Compound & Symmetry & Case & measured & Functional & Remark & Bulk modulus B$_0$ [GPa] \\
\hline
cubic SrCaMn$_2$O$_6$ (strontium calcium manganese oxide) & Fm$\bar{3}$m & - & - & MACE-MPA-0 (machine-learned potential) & not the ground state & 133 \\
W2Co3Ag & R-3m & - & - & MACE-MPA-0 (machine-learned potential) & - & 235 \\
trigonal HfZrTiN$_3$ (hafnium zirconium titanium nitride) & P3m1 & - & - & PET-OMat-S (machine-learned potential) & - & 243 \\
L12 Mg$_3$Sn & - & - & - & DFT-PBE & - & 43 \\
Sr2ScNbO6 & Amm2 & - & - & DFT-PBEsol & - & 140 \\
tetragonal intermetallic MnFe$_5$Ni$_6$ & P4/mmm & - & - & MACE-MPA-0 (machine-learned potential) & - & 161 \\
tetragonal CrZrN$_2$ (chromium zirconium nitride) & P4/mmm & - & - & DFT-PBE & - & 226 \\
rhombohedral Cd1 O8 Si1 Sn1 Zn3 & R3m & - & - & DFT-PBEsol & - & 165 \\
trigonal C2 Nb1 Si1 & P3m1 & - & - & PET-OMAD-S (machine-learned potential) & - & 197 \\
K2ClBr & P4/mmm & on the lattice of Tl2ClBr & - & DFT-PBE & - & 15 \\
hexagonal InScO$_3$ (indium scandium oxide) & P6$_3$/mmc & - & - & DFT-PBE & - & 152 \\
orthorhombic Li$_4$MoCrO$_8$ (lithium molybdenum chromium oxide) & Amm2 & - & - & MACE-MPA-0 (machine-learned potential) & - & 49 \\
trigonal AuInSe$_2$ (gold indium selenide) & P3m1 & - & - & PET-MAD-S 1.6 (machine-learned potential) & - & 44 \\
MgBeTe4 & P21/c & - & - & PET-OMAD-S (machine-learned potential) & - & 50 \\
cubic LaYAl$_2$O$_6$ (lanthanum yttrium aluminum oxide) & Fm$\bar{3}$m & - & - & SevenNet-l3i5 (machine-learned potential) & - & 199 \\
cubic intermetallic LiPt$_7$ & Fm$\bar{3}$m & - & - & DFT-PBEsol & - & 272 \\
Zr10AlPb6Sn & P-31m & - & - & MACE-MPA-0 (machine-learned potential) & - & 108 \\
rhombohedral Al7 As6 P1 & R3 & - & - & DFT-PBEsol & - & 74 \\
monoclinic niobium diarsenide & C2/m & initial space group C2/m & - & PET-MAD-S 1.6 (machine-learned potential) & - & 111 \\
cubic niobium & Im$\bar{3}$m & - & bulk modulus 170.2 GPa (bcc) & WC & - & 180 \\
cubic potassium fluoride & Fm$\bar{3}$m & - & bulk modulus 31.8 GPa (adiabatic) & MACE-MPA-0+D3(BJ) (machine-learned potential) & - & 31 \\
tetragonal HfTaC$_2$ (hafnium tantalum carbide) & P4/mmm & - & - & DFT-PBE & - & 283 \\
cubic cesium cadmium triiodide & Pm$\bar{3}$m & - & - & BLYP & - & 15 \\
monoclinic Ge5 Pb1 Si4 & Cm & - & - & PET-OMat-S (machine-learned potential) & - & 61 \\